Formula; Space group; System; Functional; Remark; γ_surf [J/m2]
Cu1 Ge2 Sc2; C2/m; (010) facet, 8.1 Å thick layer; hybrid DFT (HSE06); doubtful: it includes the strain energy of another functional's geometry; 1.68
Ag1 As1 Ba1 Te3; P21/m; (110) facet, 3.9 Å thick layer; PET-OMAD-S (machine-learned potential); -; 0.37
Pb4 Se2 Sn1 Te3; Imm2; (010) facet, 12.6 Å thick layer; DFT (PBEsol); -; 0.18
U2PN2; P-3m1; (11-20) surface, 3.7 Å film; DFT (LDA); doubtful: it includes the strain energy of another functional's geometry; 1.88
Ce1 Si1; Pnma; (010) facet, 5.8 Å thick layer; DFT (PBEsol); -; 1.22
alpha-cristobalite BeF2; -; (001) facet, 6.6 Å thick layer; HSE12; doubtful: it includes the strain energy of another functional's geometry; 0.73
In2 La2 Pd1; C2/m; (010) facet, 4.0 Å thick layer; hybrid DFT (HSE06); doubtful: it includes the strain energy of another functional's geometry; 0.93
Cu1 Ga2 La1 Mg1; I-4m2; (100) facet, 8.5 Å thick layer; DFT (r2SCAN); -; 1.15
Ge1 Ir6 Zn5; Cmmm; (010) facet, 19.1 Å thick layer; r2SCAN+SOC; doubtful: it includes the strain energy of another functional's geometry; 1.95
As1 In2 P1; P-6m2; (11-20) facet, 5.8 Å thick layer; MS-B86bl; doubtful: it includes the strain energy of another functional's geometry; 0.42
Al1 Mg1 Pd1 Pt1; F-43m; (110) facet, 8.7 Å thick layer; mBEEF; doubtful: it includes the strain energy of another functional's geometry; 1.29
MgY2CoO6; R-3; (11-20) surface, 8.1 Å film; SevenNet-0 (machine-learned potential); -; 0.79